Computed values

orthorhombic InB3N4 [Amm2, #38] was studied in B1WC, where its calculated band gap equals 1.9 eV.
Within r²SCAN+rVV10, CdSnSSe [Pmm2] is found to have a calculated band gap of 0.0 eV.
monoclinic Cs2LaYO4 [P2/m, #10] was studied in SevenNet-0+D3(BJ) (machine-learned potential), where its shear modulus (Hill average) equals 34.44 GPa, its Young's modulus (Hill average) equals 89.58 GPa, its Poisson's ratio (Hill average) equals 0.300, its longitudinal speed of sound in a polycrystal equals 4.528 km/s, its transverse speed of sound in a polycrystal equals 2.419 km/s and its elastic Debye temperature equals 298.0 K.
FeSi2C6P6 [P-31m] was studied in r²SCAN+rVV10, where its formation energy equals 1.2 eV per atom.